Simulation summary

With HSE06, we obtain for substitutional Pt on the Si site in β-trisilicon tetranitride (charge -3, spin 1/2, about C1 symmetry, nucleus: N with 2 Si at 1.66 to 1.67 Å and 1 Pt at 2.16 Å, 2.16 Å from the atom with the most spin) an isotropic hyperfine parameter A_iso of ¹⁴N of 63.3 MHz, a ¹⁴N anisotropic hyperfine constant b (A∥ = a + 2b) of 8.63 MHz, a ¹⁴N NQCC of -2.50 MHz, a η_Q of 0.46, a spin density integrated over the atom's Voronoi cell of 0.180 electrons and a site-projected net spin of s character (PAW sphere) of 0.023 electrons.